Simulation summary

r²SCAN run on Ca2CoSn8 (space group P4/mmm) finished: Ca-3d N(EF) per eV per Ca atom = 0.19, Co-3d N(EF) per eV per Co atom = 0.63, Sn-5s N(EF) per eV per Sn atom = 0.056, Sn-5p N(EF) per eV per Sn atom = 0.24
r²SCAN run on Ga2Ag5Ca (space group #71) finished: Ca-3d N(EF) per eV per Ca atom = 0.43, Ag-4d N(EF) per eV per Ag atom = 0.065, Ga-4s N(EF) per eV per Ga atom = 0.057, Ga-4p N(EF) per eV per Ga atom = 0.66
r²SCAN run on Ti4CrFe3 (space group P4/mmm) finished: Ti-3d N(EF) per eV per Ti atom = 0.41, Cr-3d N(EF) per eV per Cr atom = 0.88, Fe-3d N(EF) per eV per Fe atom = 0.24
r²SCAN run on ScPd2O4 (space group #88) finished: Pd-4d N(EF) per eV per Pd atom = 0.32, Sc-3d N(EF) per eV per Sc atom = 0.012, O-2p N(EF) per eV per O atom = 0.073
r²SCAN run on Pd15Ca2Sr2 (space group #166) finished: Sr-4d N(EF) per eV per Sr atom = 0.16, Ca-3d N(EF) per eV per Ca atom = 0.11, Pd-4d N(EF) per eV per Pd atom = 0.99
r²SCAN run on Ga5Cu12Dy2 (space group #166) finished: Dy-5d N(EF) per eV per Dy atom = 1.22, Cu-3d N(EF) per eV per Cu atom = 0.12, Ga-4s N(EF) per eV per Ga atom = 0.052, Ga-4p N(EF) per eV per Ga atom = 0.30
r2SCAN+U run on SrCaMnRuO6 (space group P21) finished: Sr-4d N(EF) per eV per Sr atom = 0.005, Ca-3d N(EF) per eV per Ca atom = 0.005, Mn-3d N(EF) per eV per Mn atom = 0.34, Ru-4d N(EF) per eV per Ru atom = 0.17, O-2p N(EF) per eV per O atom = 0.062
r²SCAN run on La12Ga6C (space group R-3) finished: La-5d N(EF) per eV per La atom = 0.55, La-4f N(EF) per eV per La atom = 0.078, Ga-4s N(EF) per eV per Ga atom = 0.020, Ga-4p N(EF) per eV per Ga atom = 0.44, C-2p N(EF) per eV per C atom = 0.067
r²SCAN run on Pt3Ni7 (space group #25) finished: Ni-3d N(EF) per eV per Ni atom = 1.14, Pt-5d N(EF) per eV per Pt atom = 0.61
r²SCAN run on In2Au5Ge2 (space group #12) finished: Au-5d N(EF) per eV per Au atom = 0.099, In-5s N(EF) per eV per In atom = 0.12, In-5p N(EF) per eV per In atom = 0.33, Ge-4s N(EF) per eV per Ge atom = 0.091, Ge-4p N(EF) per eV per Ge atom = 0.47
r²SCAN run on PdBa (space group #62) finished: Ba-5d N(EF) per eV per Ba atom = 0.15, Pd-4d N(EF) per eV per Pd atom = 0.056
r2SCAN+rVV10 run on Ni2BiTe2 (space group #194) finished: Bi-6s N(EF) per eV per Bi atom = 0.058, Bi-6p N(EF) per eV per Bi atom = 0.17, Ni-3d N(EF) per eV per Ni atom = 0.59, Te-5s N(EF) per eV per Te atom = 0.014, Te-5p N(EF) per eV per Te atom = 0.59